First-principles data

bare Mo(110) slab, reaction HfCp(OMe)3 → Hf(C5H5)(OMe)2* + OMe* (HfCp(OMe)3 = (cyclopentadienyl)trimethoxohafnium), supercell area of 1.12 nm² by r²SCAN+rVV10 → Bader charge on the reacting Mo atom in the transition state 0.01 e, Bader charge on the reacting Hf atom in the transition state 1.98 e, Bader charge on the reacting O atom in the transition state -1.21 e